crystal  space group  experiment  method  remark  ΔE_f [eV per atom]
LiNaO  P4/nmm  -  DFT-PBE  -  -1.57
ZrTaNbSi6  P2  -  DFT-PBE  -  -0.54
Si2SnGeO8  Cmm2  -  WC  -  -2.18
TaMo  R-3m  -  DFT-PBEsol  -  0.24
CdZnSSe  R3m  -  DFT-PBE  -  -0.72
Fe5PO8  C2  -  PBE+U  -  -1.72
NbSiGeC  R3m  -  LAK  doubtful: it includes the strain energy of another functional's geometry  0.32
CsKI2  P-3m1  -  DFT-PBEsol  -  -1.68
FeSb2  Pa-3  FeSb2 (Pnnm): formation enthalpy = -15.1 kJ/mol (298 K)  DFT-PBEsol  -  0.13
Ge2Bi2Se5  Cm  -  DFT-r2SCAN  -  -0.27
wurtzite SiC  -  SiC (phase not stated): formation enthalpy = -15 kcal/mol (298 K)  optB86b-vdW  -  -0.28
MgTiInC  P-6m2  -  SevenNet-l3i5 (machine-learned potential)  -  -0.24
Zr2TaCo2Si3  Cmc2_1  -  DFT-PBEsol  -  -0.87
NbWFe2Ga4Ge4  I-42m  -  DFT-PBE  not the ground state; doubtful: it includes the strain energy of another functional's geometry  0.01
Y4GaSb  R-3m  -  PET-MAD-S 1.6 (machine-learned potential)  -  -0.60
Al4P3As  P-4m2  -  AM05  -  -0.50